Computed values

With revTPSS, we obtain for Sr2CaPt7Al2 [R-3m] a density of states within about 0.4 eV of the Fermi level of 0.396 states/eV per atom.